DFT results

orthorhombic Al4AuNiSr2 (Amm2, No. 38) (ε_biax = -3% in the (001) plane) was studied in DFT (PBEsol) (remark: doubtful), where its energy relative to the unstrained cell equals 19.16 meV/atom.
orthorhombic Nb2SbO7F (Cmmm, No. 65) (ε_biax = +1.5% in the (001) plane) was studied in SevenNet-l3i5 (machine-learned potential), where its energy relative to the unstrained cell equals 8.420 meV/atom and its mean in-plane stress, positive in tension equals 6.852 GPa.
Within PET-OMat-S+D3(BJ) (machine-learned potential), Cd3Hg2ZnTe6 (P3m1) (+2.4% biaxial strain in the (0001) plane, other dimensions held) is found to have an energy relative to the unstrained cell of 10.44 meV/atom and a mean in-plane stress, positive in tension of 1.965 GPa.
Within PET-OMat-S (machine-learned potential), rhombohedral Ni3Pt2Co2 (R-3m, No. 166) (-2.4% axial strain in the [1-100] direction) is found to have an energy relative to the unstrained cell of 6.552 meV/atom and a uniaxial stress, positive in tension of -7.006 GPa.
CdZnS2 (P-4m2) (+1.6% biaxial strain in the (110) plane) was studied in Stillinger-Weber (force field), where its energy relative to the unstrained cell equals 3.489 meV/atom and its mean in-plane stress, positive in tension equals 1.547 GPa.
Within DFT (r2SCAN), orthorhombic ordered CdSe0.25Te0.25S0.5 (Amm2, No. 38) (ε_biax = -0.8% in the (100) plane) is found to have an energy relative to the unstrained cell of 1.075 meV/atom and a mean in-plane stress, positive in tension of -0.630 GPa.
Within DFT (r2SCAN), RbCdInI4Br2 (C2) (-1.5% biaxial strain in the (001) plane) is found to have an energy relative to the unstrained cell of 1.704 meV/atom and a mean in-plane stress, positive in tension of -0.410 GPa.
trigonal InWO4 (P-3m1, No. 164) (ε_biax = -3% in the (10-10) plane) was studied in DFT (PBEsol), where its energy relative to the unstrained cell equals 6.909 meV/atom and its mean in-plane stress, positive in tension equals -1.864 GPa.